DFT results

When Li4Ba2Ca2Sb3As in Cm is calculated with MACE-MPA-0 (machine-learned potential), the transverse sound velocity vt of the polycrystalline aggregate is 2.458 km s⁻¹ and the Debye temperature ΘD from the average sound velocity is 270.1 K.
We ran GGA-PBEsol on CaAuMnSi2 in I-4m2 and found that its transverse sound velocity vt of the polycrystalline aggregate is 2.787 km s⁻¹ and its Debye temperature ΘD from the average sound velocity is 356.6 K.